First-principles data

Crystal  Symmetry  Case  Functional  Remark  Result
β-Si$_{3}$N$_{4}$  -  boron dopant on a silicon site next to a silicon antisite on the nitrogen site, N site surrounded by 3 Si atoms averaging 1.73 Å away, m$_{tot}$(q = +1) = 1 μB, m$_{tot}$(q = 0) = 0 μB  r²SCAN  the same atoms are lower as another defect; such barriers missed their lab check, and real ones can be far lower  Marcus barrier for electron capture in charge state +1 2.24 eV; classical barrier to hole trapping by the defect in charge state 0, from configuration-coordinate curves 0.03 eV; Marcus hole-capture barrier, q = 0 0.01 eV
monoclinic HfO$_{2}$  P2$_{1}$/c, #14  carbon dopant on an oxygen site next to the oxygen vacancy, first O site 3-coordinate by Hf, mean 2.08 Å, second O site 3-coordinate by Hf, mean 2.08 Å, spin-only moments 1 μB (charge +3) and 0 μB (charge +2), charge +2 in a higher-lying local minimum  DD-r2SCAN  it has rearranged away from the named sites; one charge is never the lowest (negative U); the host also self-traps holes; such barriers missed their lab check, and real ones can be far lower  Marcus hole-capture barrier, q = +2 0.99 eV
Si  -  nitrogen at a substitutional site next to oxygen in an interstitial position, overall spin moment 0 μB when the defect charge is +1, 1 μB when it is 0  HSE06  other motions may carry the capture; the carrier moves to other atoms on the way, and a lower barrier may exist; one vibration describes it poorly; such barriers missed their lab check, and real ones can be far lower  Marcus barrier for electron capture in charge state +1 0.10 eV
GaN  -  germanium dopant on a gallium site next to the nitrogen vacancy, spin magnetic moments of 0 and 1 μB in charge states +2 and +1, respectively, metastable in charge state +1  DD-r2SCAN  the pair isn't bound at some charges; such barriers missed their lab check, and real ones can be far lower  Marcus barrier for electron capture in charge state +2 0.06 eV; classical barrier to hole trapping by the defect in charge state +1, from configuration-coordinate curves 1.30 eV; Marcus hole-capture barrier, q = +1 0.84 eV
low quartz (SiO$_{2}$)  -  fluorine in an interstitial position, overall spin moment 1 μB when the defect charge is 0, 0 μB when it is -1  HISS  the carrier changes its orbital on the way; such barriers missed their lab check, and real ones can be far lower  Marcus barrier for electron capture in charge state 0 1.92 eV; Marcus hole-capture barrier, q = -1 0.03 eV
α-Al$_{2}$O$_{3}$  -  nitrogen in an interstitial position, overall spin moment 2 μB when the defect charge is +1, 1 μB when it is 0  HISS  the same atoms are lower as another defect; other motions may carry the capture; one vibration describes it poorly; such barriers missed their lab check, and real ones can be far lower  Marcus barrier for electron capture in charge state +1 2.42 eV
GaP  -  hydrogen in an interstitial position, spin magnetic moments of 0 and 1 μB in charge states +1 and 0, respectively, metastable in charge state +1  HSE06  one charge is never the lowest (negative U); such barriers missed their lab check, and real ones can be far lower  Marcus barrier for electron capture in charge state +1 0.29 eV; classical barrier to hole trapping by the defect in charge state 0, from configuration-coordinate curves 0.75 eV; Marcus hole-capture barrier, q = 0 0.39 eV